When YRu4P2 (P42/mnm) is calculated with PET-MAD-S 1.6 (machine-learned potential) (remark: without LO-TO splitting), the highest zone-center phonon frequency is 367 cm⁻¹.

We ran DFT (PBEsol) on C6 Mo2 Ti3 W1 (C2/m) (remark: without LO-TO splitting) and found that its highest zone-center phonon frequency is 727 cm⁻¹.

When TaRuO4 (I41md) is calculated with DFT (PBEsol) (remark: doubtful; without LO-TO splitting), the highest zone-center phonon frequency is 808 cm⁻¹.

We ran DFT (PBEsol) on Co4 Ni1 Pd1 (Amm2) (remark: without LO-TO splitting) and found that its highest zone-center phonon frequency is 300 cm⁻¹.

We ran PET-OMat-S (machine-learned potential) on YHfSb (P4/nmm) (remark: without LO-TO splitting) and found that its highest zone-center phonon frequency is 169 cm⁻¹.

We ran DFT (PBEsol) on Co1 Si2 Ti2 (P4/mbm) (remark: without LO-TO splitting) and found that its highest zone-center phonon frequency is 481 cm⁻¹.

When Co3Cu5 (R-3m) is calculated with MEAM (force field) (remark: without LO-TO splitting), the highest zone-center phonon frequency is 232 cm⁻¹.

We ran SevenNet-0 (machine-learned potential) on Ti2SnO6 (P-31m) (remark: without LO-TO splitting) and found that its highest zone-center phonon frequency is 693 cm⁻¹.

We ran MACE-MPA-0 (machine-learned potential) on Ag1 Cu2 Pt1 (I4/mmm) (remark: without LO-TO splitting) and found that its highest zone-center phonon frequency is 202 cm⁻¹.

When C1 Hf2 N4 (P-3m1) is calculated with optB88-vdW (remark: without LO-TO splitting), the highest zone-center phonon frequency is 2028 cm⁻¹.

When Ca1 O3 Ru1 (R-3c) is calculated with SevenNet-l3i5 (machine-learned potential) (remark: without LO-TO splitting), the highest zone-center phonon frequency is 566 cm⁻¹.

We ran PET-OMat-S (machine-learned potential) on Fe7 Ni2 (P-3m1) (remark: without LO-TO splitting) and found that its highest zone-center phonon frequency is 266 cm⁻¹.

When NaBi2NbO6 (P21/c) is calculated with DFT (PBEsol) (remark: without LO-TO splitting), the highest zone-center phonon frequency is 690 cm⁻¹.

We ran DFT (PBEsol) on Al2 Cu3 Pd4 (P-3m1) (remark: without LO-TO splitting) and found that its highest zone-center phonon frequency is 293 cm⁻¹.

We ran PET-OMat-S (machine-learned potential) on Mn2 N1 P1 Y1 (Cmcm) (remark: without LO-TO splitting) and found that its highest zone-center phonon frequency is 724 cm⁻¹.

We ran PET-OMat-S (machine-learned potential) on Au1 Ca3 Ge2 In3 (P-62m) (remark: without LO-TO splitting) and found that its highest zone-center phonon frequency is 203 cm⁻¹.